monoclinic ordered Cs1.5Rb0.5AuBi (space group Pm); MACE-MPA-0 (machine-learned potential) (remark: doubtful: it relaxed to a cell whose proportions differ from the given one's by over 8%); G_VRH: 4.49 GPa; VRH-averaged elastic modulus E: 12.03 GPa; νH: 0.340; polycrystalline P-wave velocity: 1.749 km/s; isotropic aggregate VS: 0.862 km/s; Debye temperature from elastic constants: 81.31 K